Simulation summary

Q: What does PW6B95-D3(BJ)//ωB97X-D3(BJ) give for the gas-phase addition Mo((CH3)3CN)2Cl2 + SiH4 → Mo((CH3)3CNH)((CH3)3CN)(SiH3)Cl2 (remark: not checked against measurements)?
A: The reaction enthalpy at 298 K is -13.4 kJ/mol.

Q: What does PBE0-D3(BJ)//ωB97X-D3(BJ) give for the gas-phase reaction TaClF4 + HCl → TaCl2F3 + HF (remark: the same calculation in ωB97M-V missed its lab check on transition metals' reaction enthalpies)?
A: The reaction enthalpy at 298 K is 26.1 kJ/mol.

Q: What does ωB97M-V//ωB97X-D3(BJ) give for the gas-phase abstraction Ir(MeCp)(chd) + Cl → Ir(cyclo[CH2CHCHCHCHCH])(MeCp) + HCl (chd: 1,3-cyclohexadiene) (remark: this method missed its lab check on transition metals' reaction enthalpies)?
A: The reaction enthalpy at 298 K is -55.0 kJ/mol, the Gibbs energy of reaction at 100 °C and 1 bar is -66.7 kJ/mol, the Gibbs energy of reaction at 200 °C and 1 bar is -70.2 kJ/mol, the Gibbs energy of reaction at 300 °C and 1 bar is -73.9 kJ/mol and the Gibbs energy of reaction at 400 °C and 1 bar is -77.6 kJ/mol.

Q: What does r2SCAN-D4//ωB97X-D3(BJ) give for the metathesis reaction RuOF4 + Al(C2H5)3 → RuO(C2H5)F3 + Al(C2H5)2F in the gas phase (remark: not checked against measurements)?
A: The reaction enthalpy at 298 K is -249.5 kJ/mol.

Task: estimate the PBE0-D3(BJ)//ωB97X-D3(BJ) result for the gas-phase oxidative addition WCp2 + Cl2 → WCp2Cl2 (remark: the same calculation in ωB97M-V missed its lab check on transition metals' reaction enthalpies; strong spin-orbit coupling is left out).
Answer: reaction enthalpy at 298 K -442.4 kJ/mol

Q: What does PW6B95-D3(BJ)//ωB97X-D3(BJ) give for the vapor-phase conversion of GaF3 and GeH3 into GaF2 and GeH3F by an abstraction mechanism?
A: The reaction enthalpy at 298 K is -27.0 kJ/mol.

Task: estimate the r2SCAN-D4//ωB97X-D3(BJ) result for the gas-phase reaction Hf(MeCp)2(CH3)2 + Si(OH)2(OSiH3)2 → Hf(OSi(OH)(OSiH3)2)(MeCp)2(CH3) + CH4 (second reactant: a molecular model of a geminal silanol; surface modeled: silica) (remark: not checked against measurements).
Answer: reaction enthalpy at 298 K -214.4 kJ/mol

Task: estimate the ωB97M-V//ωB97X-D3(BJ) result for the bimolecular gas-phase abstraction step H + Al(C2H5)3 → Al(C2H4)(C2H5)2 + H2.
Answer: reaction enthalpy at 298 K -71.4 kJ/mol, Gibbs energy of reaction at 100 °C and 1 bar -76.1 kJ/mol, Gibbs energy of reaction at 200 °C and 1 bar -78.3 kJ/mol, Gibbs energy of reaction at 300 °C and 1 bar -80.8 kJ/mol and Gibbs energy of reaction at 400 °C and 1 bar -83.4 kJ/mol

Task: estimate the ωB97M-V//ωB97X-D3(BJ) result for the gas-phase abstraction Ir(acac)3 + OH → Ir(CH3C(O)CHC(CH2)O)(acac)2 + H2O (acac: acetylacetonate) (remark: this method missed its lab check on transition metals' reaction enthalpies).
Answer: reaction enthalpy at 298 K -94.0 kJ/mol, Gibbs energy of reaction at 100 °C and 1 bar -100.2 kJ/mol, Gibbs energy of reaction at 200 °C and 1 bar -102.4 kJ/mol, Gibbs energy of reaction at 300 °C and 1 bar -104.7 kJ/mol and Gibbs energy of reaction at 400 °C and 1 bar -107.0 kJ/mol

Q: What does r2SCAN-D4//ωB97X-D3(BJ) give for the metathesis reaction Ta(CH3O)5 + AlCl3 → Ta(CH3O)4Cl + Al(CH3O)Cl2 in the gas phase (remark: not checked against measurements)?
A: The reaction enthalpy at 298 K is -16.6 kJ/mol.

Q: What does PBE0-D3(BJ)//ωB97X-D3(BJ) give for the gas-phase ligand exchange Ni(CH2CHCH2)Cp + SiCl4 → NiCpCl + SiCl3CH2CHCH2 (remark: not checked against measurements)?
A: The reaction enthalpy at 298 K is -9.0 kJ/mol.

Task: estimate the r2SCAN-D4//ωB97X-D3(BJ) result for the gas-phase ligand exchange WH3(O)F + SiH4 → WH4(O) + SiH3F (remark: not checked against measurements).
Answer: reaction enthalpy at 298 K 82.5 kJ/mol

Task: estimate the PW6B95-D3(BJ)//ωB97X-D3(BJ) result for the gas-phase protolysis NbCp(CO)4 + HI → NbI(CO)4 + CpH (remark: the same calculation in ωB97M-V missed its lab check on transition metals' reaction enthalpies).
Answer: reaction enthalpy at 298 K 104.7 kJ/mol

Q: What does CCSD(T)//ωB97X-D3(BJ) give for the metathesis reaction RhCl3 + In(CH3)3 → Rh(CH3)Cl2 + In(CH3)2Cl in the gas phase (remark: not checked against measurements; a ground state's spin is unsure; a large T1 diagnostic)?
A: The reaction enthalpy at 298 K is -154.9 kJ/mol.

Q: What does PBE0-D3(BJ)//ωB97X-D3(BJ) give for the gas-phase oxidative-addition pathway from Ru(CO)3 + GeH4 to RuH(GeH3)(CO)3 (remark: the same calculation in ωB97M-V missed its lab check on transition metals' reaction enthalpies)?
A: The reaction enthalpy at 298 K is -165.3 kJ/mol.

Q: What does ωB97M-V//ωB97X-D3(BJ) give for the gas-phase ligand exchange MoOCl3 + Al(N(CH3)2)3 → MoO(N(CH3)2)Cl2 + Al(N(CH3)2)2Cl (remark: not checked against measurements)?
A: The reaction enthalpy at 298 K is -86.2 kJ/mol, the Gibbs energy of reaction at 100 °C and 1 bar is -89.1 kJ/mol, the Gibbs energy of reaction at 200 °C and 1 bar is -90.0 kJ/mol, the Gibbs energy of reaction at 300 °C and 1 bar is -90.9 kJ/mol and the Gibbs energy of reaction at 400 °C and 1 bar is -91.9 kJ/mol.